Si(110) with a monolayer of H (one on each outermost Si atom), etch step (*Si)SiF3 + HF(g) + HF(g) → *SiH + HF(g) + SiF4(g) (HF breaking the last Si-Si back bond, with a second HF as the proton's relay; once the site has reacted with 2 HF), periodic slab with a lateral area of 1.25 nm² by r2SCAN+rVV10 (remark: may include the relief of strain in an etched pit) -> Δμ per cell along the outward normal (final minus initial surface, any gaseous product removed) 0.16 e Å